Computed values

Cs2Na3LiF6 (C2) | r2SCAN meta-GGA | average electronic part of the relative permittivity: 2.113 | directionally averaged long-wavelength refractive index: 1.454
Fr3ScF6 (I4/m) | r2SCAN+D3(BJ) | average electronic part of the relative permittivity: 2.367 | directionally averaged long-wavelength refractive index: 1.538 | extraordinary minus ordinary refractive index: 0.008
Ca4SSe3 (Cmmm), -3.6% biaxial strain in the (001) plane | r2SCAN+D4 | average electronic part of the relative permittivity: 5.096 | directionally averaged long-wavelength refractive index: 2.257
Mg2CuInS4 (I-42m) | DFT (PBEsol) (remark: doubtful) | average electronic part of the relative permittivity: 6.348 | average lattice thermal conductivity at 300 K: 8.860 W m⁻¹ K⁻¹ | 300 K lattice thermal conductivity (LTC) transverse to the c axis: 9.668 W m⁻¹ K⁻¹ | lattice thermal conductivity κ_L along c at 300 K: 7.245 W m⁻¹ K⁻¹ | κ_l,avg (300 K, no isotope scattering): 8.927 W m⁻¹ K⁻¹ | directionally averaged long-wavelength refractive index: 2.520
BaCaW2S8 (I-4) | r2SCAN+D3(BJ) | average electronic part of the relative permittivity: 5.826 | directionally averaged long-wavelength refractive index: 2.414
MgZnGeS4 (I-4) | r2SCAN meta-GGA | average electronic part of the relative permittivity: 5.031 | directionally averaged long-wavelength refractive index: 2.243 | extraordinary minus ordinary refractive index: 0.079
Ba4Cu2AsP (P2/m) | DFT (PBEsol) (remark: doubtful) | average electronic part of the relative permittivity: 12.69 | average lattice thermal conductivity at 300 K: 1.144 W m⁻¹ K⁻¹ | κ_l,avg (300 K, no isotope scattering): 1.146 W m⁻¹ K⁻¹ | directionally averaged long-wavelength refractive index: 3.562
HfZr2GeO8 (I-42m) | r2SCAN+D3(BJ) | average electronic part of the relative permittivity: 4.690 | directionally averaged long-wavelength refractive index: 2.166 | extraordinary minus ordinary refractive index: -0.090
In3PAs2 (Cmc21) | AK13 (remark: doubtful) | average electronic part of the relative permittivity: 9.447 | directionally averaged long-wavelength refractive index: 3.074
CuNbO3 (C2/m), +3% biaxial strain in the (100) plane, other dimensions held | r2SCAN meta-GGA (remark: doubtful) | average electronic part of the relative permittivity: 5.586 | directionally averaged long-wavelength refractive index: 2.364
BaWSe4 (I41/amd), +2% biaxial strain in the (001) plane, other dimensions held | r2SCAN meta-GGA | average electronic part of the relative permittivity: 4.752 | directionally averaged long-wavelength refractive index: 2.180
Ba3Zn3AsP2H3 (R3) | r2SCAN+D3(BJ) | average electronic part of the relative permittivity: 8.951 | directionally averaged long-wavelength refractive index: 2.992
Ca2Al2Se5 (Ima2) | r2SCAN meta-GGA (remark: doubtful) | average electronic part of the relative permittivity: 6.103 | directionally averaged long-wavelength refractive index: 2.470
CaPdF6 (Fm-3m) | EV93 | average electronic part of the relative permittivity: 2.305 | directionally averaged long-wavelength refractive index: 1.518 | extraordinary minus ordinary refractive index: 0.000
CsRbNa2Se2 (P4mm) | DFT-LDA | average electronic part of the relative permittivity: 4.212 | directionally averaged long-wavelength refractive index: 2.052 | extraordinary minus ordinary refractive index: -0.015 | wavenumber of the lowest-lying optical phonon at the Brillouin zone centre (negative if imaginary): 55.22 cm^-1
Li2Ba2ZrSe5 (C2/m) | DFT (PBEsol) (remark: doubtful) | average electronic part of the relative permittivity: 7.313 | directionally averaged long-wavelength refractive index: 2.704